We ran GGA-PBEsol on Fe6PtPd [No. 225] (+1.5% [001] uniaxial strain) and found that its energy relative to the unstrained cell is 0.498 meV/atom and its uniaxial stress, positive in tension is 1.013 GPa.

When NaMnBi [No. 129] is calculated with GGA-PBEsol, the volume is 26.6 Å³/atom.

When SnPTe3 [No. 6] (Pm atomic arrangement with 67% mixed pairs) is calculated with GGA-PBEsol, the density of states within about 0.4 eV of the Fermi level is 0.342 states/eV per atom.

We ran vdW-DF-C09 on Hf2VS4Te2 [No. 156] and found that its magnetic moment is 0.13 μB/atom.

We ran GGA-PBEsol on SrOsFeSe6 [No. 162] (remark: not the ground state) and found that its formation energy is -0.44 eV/atom.

When Cd3Zn3SeTe5 [No. 10] is calculated with DFT-LDA, the density of states within about 0.4 eV of the Fermi level is 0.375 states/eV per atom.

When Ag9Cu [No. 12] (-1% [001] uniaxial strain) is calculated with r²SCAN, the density of states within about 0.2 eV of the Fermi level is 0.246 states/eV per atom, the energy relative to the unstrained cell is 0.469 meV/atom and the uniaxial stress, positive in tension is -0.929 GPa.

We ran r²SCAN on ordered Al0.6Ga0.4P0.4As0.6 [No. 8] and found that its volume is 21.8 Å³/atom.

When SnMnO4 [No. 14] is calculated with GGA-PBEsol, the magnetic moment is 0.00 μB/atom.

We ran GGA-PBEsol on CoPt [P-3m1] (-0.5% biaxial strain in the (0001) plane) and found that its density of states within about 0.2 eV of the Fermi level is 0.709 states/eV per atom, its mean Fermi velocity is 4.918 10⁵ m/s, its spin polarisation near the Fermi level is -44.91 %, its largest spin moment on one atom is 1.835 μB, its orbital moment of the most magnetic element is 0.080 μB and its energy relative to the unstrained cell is 1.034 meV/atom. In the lab, unstrained CoPt (CuAuI type, P4/mmm) shows an ordered moment of 1.6 μB (for Co, ordered).

We ran GGA-PBEsol on Ta2Co2AlP [I-42d] and found that its formation energy is -0.57 eV/atom.

We ran GGA-PBEsol on Cu2MnTiS4 [No. 42] and found that its electron effective mass is 0.74 m_e.